First-principles data

## cubic Laves phase Mo2Hf
vdW-DF-cx results
remark: doubtful: the average over energy may be far from the value at the Fermi level itself, and can even change the other way
DOS near EF (about ±0.2 eV): 0.531 states/eV per atom